Calculated properties

When the V_O⁰ defect (site 6 of 8) in Ti3GeO8 (Cm, No. 8) (36-atom simulation cell) is calculated with r²SCAN, the mean outward shift of the defect site's first shell of neighbours is 0.219 Å and the largest shift of a host atom is 0.256 Å.

We ran GGA-PBEsol on the Mo_Ti⁰ defect (site 3 of 3) in Ti3MoSi4 (Pmmm, No. 47) (biaxial ε∥ = -1.5%, (010) plane in the ordered lattice's basis, cell size 32 atoms) and found that its mean outward shift of the defect site's first shell of neighbours is -0.006 Å and its largest shift of a host atom is 0.064 Å.

We ran GGA-PBEsol on the V_Hf⁰ defect in CaHfCd6 (P4/mmm, No. 123) (32-atom simulation cell) and found that its mean outward shift of the defect site's first shell of neighbours is -0.040 Å and its largest shift of a host atom is 0.057 Å.

When a neutral Rb vacancy (4-fold site) in Rb4STe (R-3m) (24-atom cell) is calculated with r²SCAN, the mean outward shift of the defect site's first shell of neighbours is 0.081 Å and the largest shift of a host atom is 0.260 Å.

We ran GGA-PBE on the Al_Fe⁰ defect (site 1 of 2) in BiFe2AlO6 (R3, No. 146) (40-atom simulation cell) and found that its mean outward shift of the defect site's first shell of neighbours is -0.091 Å and its largest shift of a host atom is 0.176 Å.

When a neutral Ag vacancy in B2 ScAg (Pm-3m) (32-atom cell) is calculated with r²SCAN, the mean outward shift of the defect site's first shell of neighbours is -0.058 Å and the largest shift of a host atom is 0.058 Å.

We ran GGA-PBE on a neutral Si-on-Mo antisite in WMoSi4 (Cmmm) (36-atom cell) and found that its mean outward shift of the defect site's first shell of neighbours is 0.032 Å and its largest shift of a host atom is 0.049 Å.

When a neutral O vacancy (site 2 of 2) in HAlO2 (Pmn21) (32-atom cell) is calculated with GGA-PBEsol, the mean outward shift of the defect site's first shell of neighbours is -1.176 Å and the largest shift of a host atom is 1.177 Å.

When a neutral O vacancy (next to 4 Ga) in α-Ga4GeO8 (C2/m) (26-atom cell) is calculated with GGA-PBEsol, the mean outward shift of the defect site's first shell of neighbours is -0.066 Å and the largest shift of a host atom is 0.455 Å.

We ran GGA-PBEsol on the V_Sc⁰ defect in ScHf2C3 (P-3m1, No. 164) (24-atom simulation cell) and found that its mean outward shift of the defect site's first shell of neighbours is 0.086 Å and its largest shift of a host atom is 0.086 Å.

When the Al_Zr⁰ defect in Zr2AlC MAX phase (32-atom simulation cell) is calculated with GGA-PBEsol, the mean outward shift of the defect site's first shell of neighbours is 0.002 Å and the largest shift of a host atom is 0.136 Å.

When the V_Sn⁰ defect (site 3 of 3) in Au5CuSn6 (P-3m1, No. 164) (36-atom simulation cell) is calculated with GGA-PBEsol, the mean outward shift of the defect site's first shell of neighbours is 0.015 Å and the largest shift of a host atom is 0.076 Å.

When the As_Al⁰ defect (next to 2 As and 2 P) in Al4PAs3 (Pmm2, No. 25) (32-atom simulation cell) is calculated with r²SCAN, the mean outward shift of the defect site's first shell of neighbours is 0.141 Å and the largest shift of a host atom is 0.194 Å.

We ran r²SCAN on the V_O⁰ defect (next to 1 Ir, 1 Ti and 1 W) in WTiIr2O8 (Immm, No. 71) (24-atom simulation cell) and found that its mean outward shift of the defect site's first shell of neighbours is -0.254 Å and its largest shift of a host atom is 0.608 Å.

We ran r²SCAN on a neutral Hf vacancy in Hf2CO (R-3m) (28-atom cell) and found that its mean outward shift of the defect site's first shell of neighbours is 0.126 Å and its largest shift of a host atom is 0.189 Å.

We ran r2SCAN+D3(BJ) on the V_Mo⁰ defect (site 2 of 3) in Mo3ReS6Se2 (Cm, No. 8) (24-atom simulation cell) and found that its mean outward shift of the defect site's first shell of neighbours is -0.021 Å and its largest shift of a host atom is 0.502 Å.

We ran GGA-PBE on the V_Se⁰ defect in Cd2TeSe (P-4m2, No. 115) (32-atom simulation cell) and found that its mean outward shift of the defect site's first shell of neighbours is 0.024 Å and its largest shift of a host atom is 0.772 Å.

We ran GGA-PBE on the V_Ge⁰ defect (site 2 of 2) in α-germanium nitride (28-atom simulation cell) and found that its mean outward shift of the defect site's first shell of neighbours is 0.047 Å and its largest shift of a host atom is 0.320 Å.

We ran PBE+D3(BJ) on the Se_Te⁰ defect (site 2 of 2) in In5GaTe2Se4 (P3m1, No. 156) (36-atom simulation cell) and found that its mean outward shift of the defect site's first shell of neighbours is -0.086 Å and its largest shift of a host atom is 0.086 Å.

We ran PBE+D3(BJ) on a neutral Te-on-Se antisite in tetradymite-type Sb2SeTe2 (R-3m) (under +2% of biaxial strain in the (0001) plane, 35-atom cell) and found that its mean outward shift of the defect site's first shell of neighbours is 0.092 Å and its largest shift of a host atom is 0.098 Å.

We ran GGA-PBE on the Fe_N⁰ defect in MnFe7N2 (P4/mmm, No. 123) (40-atom simulation cell) and found that its mean outward shift of the defect site's first shell of neighbours is 0.152 Å and its largest shift of a host atom is 0.552 Å.

We ran GGA-PBE on the V_In⁰ defect in Cu2InGaO4 (P-3m1, No. 164) (32-atom simulation cell) and found that its mean outward shift of the defect site's first shell of neighbours is 0.129 Å and its largest shift of a host atom is 0.221 Å.

We ran LDA on the V_O⁰ defect (next to 2 Nb) in K2TaNbO6 (P4/mmm, No. 123) (30-atom simulation cell) and found that its mean outward shift of the defect site's first shell of neighbours is 0.166 Å and its largest shift of a host atom is 0.199 Å.

We ran LDA on the Si_Ni⁰ defect in Ti2RuNiSi2 (R-3m, No. 166) (24-atom simulation cell) and found that its mean outward shift of the defect site's first shell of neighbours is 0.101 Å and its largest shift of a host atom is 0.159 Å.

We ran GGA-PBE on the V_Cs⁰ defect in CsFeSe2 (Immm, No. 71) (32-atom simulation cell) and found that its mean outward shift of the defect site's first shell of neighbours is -0.036 Å and its largest shift of a host atom is 0.568 Å.

When the Mo_Ge⁰ defect in WMoGeSi3 (Amm2, No. 38) (36-atom simulation cell) is calculated with GGA-PBEsol, the mean outward shift of the defect site's first shell of neighbours is 0.002 Å and the largest shift of a host atom is 0.025 Å.

We ran GGA-PBEsol on the V_As⁰ defect in CaCo2As2 (I4/mmm, No. 139) (25-atom simulation cell) and found that its mean outward shift of the defect site's first shell of neighbours is 0.014 Å and its largest shift of a host atom is 0.108 Å.

When a neutral Pb-on-Rh antisite in RhPb2 (I4/mcm) (24-atom cell) is calculated with GGA-PBE, the mean outward shift of the defect site's first shell of neighbours is 0.142 Å and the largest shift of a host atom is 0.178 Å.

We ran LDA on the V_Bi⁰ defect in BiCuSeO (P4/nmm, No. 129) (32-atom simulation cell) and found that its mean outward shift of the defect site's first shell of neighbours is 0.173 Å and its largest shift of a host atom is 0.175 Å.

We ran GGA-PBE on a neutral Co-on-Si antisite (next to 6 Co and 3 Ti) in TiCoSi (P31m) (27-atom cell) and found that its mean outward shift of the defect site's first shell of neighbours is -0.059 Å and its largest shift of a host atom is 0.244 Å.

When a neutral Rb vacancy in RbH (I4/mmm) (under -2% of biaxial strain in the (001) plane, 32-atom cell) is calculated with GGA-PBEsol, the mean outward shift of the defect site's first shell of neighbours is 0.188 Å and the largest shift of a host atom is 0.225 Å.

When the Mn_Sb⁰ defect (site 1 of 2) in Ta3Mn3Sb2 (Pmm2, No. 25) (32-atom simulation cell) is calculated with GGA-PBE, the mean outward shift of the defect site's first shell of neighbours is -0.126 Å and the largest shift of a host atom is 0.251 Å.